Simulation summary

| Formula | Symmetry | Case | Theory | Remark | Result |
|---|---|---|---|---|---|
| Sc₅InN₆ | Pmmm, #47 | - | HSE06 hybrid DFT | - | calculated energy band gap 1.49 eV |
| zinc blende BeS | F4̄3m, #216 | - | G0W0+BSE | - | lowest direct exciton binding energy 0.388 eV; E_opt (first bright exciton) 6.895 eV; index of refraction at 589 nm (excitons included) 2.417 |
| V3Ta2WC6 | P4mm | - | SevenNet-0 (machine-learned potential) | - | ΔEf -0.43 eV per atom |
| MoTaSnSe₆ | P3m1, #156 | - | SCAN+rVV10 | - | V/N 23.0 Å^3/atom |
| InGa₃P₃Sb | R3m, #160 | (0001)-plane biaxial strain: +0.5% | HSE06 hybrid DFT | - | V/N 23.9 Å^3/atom |
| MgZr₃N | Pmmm, #47 | at 8 GPa | MACE-MPA-0 (machine-learned potential) | without LO-TO splitting | maximum zone-center phonon frequency (no LO-TO splitting) 495 cm^-1 |
| ScTe | P-6m2 | - | SOGGA | - | D(E) averaged from about 0.2 eV below to about 0.2 eV above EF 1.247 states/eV per atom; Fermi velocity averaged over the Fermi surface 2.759 10⁵ m/s |
| MgCu2SiSSe3 | Cm | - | r2SCAN meta-GGA | - | electron effective mass m* 0.19 m_0 |
| Pb₃ZnSTe₃ | R3m, #160 | - | DFT (PBEsol) | - | K0 52 GPa |
| SrO₃ | Aea2, #41 | - | r2SCAN+D4 | - | calculated minimum vertical band gap 2.890 eV |
| Ru₂CuNi | Pmm2, #25 | - | HSE06 hybrid DFT | - | D(E) averaged from about 0.2 eV below to about 0.2 eV above EF 0.685 states/eV per atom; Fermi velocity averaged over the Fermi surface 4.415 10⁵ m/s |
| LiAgZnGeTe₄ | I4̄, #82 | - | DFT (PBEsol) | - | S-wave velocity of the polycrystalline material 1.592 km s⁻¹; Debye temperature from elastic wave velocities 172.9 K |